At the HSE06 level, monoclinic ZrMo2O8 (zirconium molybdate) in C2/c shows a calculated min. direct gap of 4.53 eV, a calculated band gap in the presence of spin-orbit coupling of 4.40 eV, a ρ of 4.74 g/cc and a signed distance to the hull of all other phases (positive above) of 38 meV/atom. Experiment gives it a density of 4.771 g/cm³ (monoclinic, powder, X-ray density, X-ray diffraction).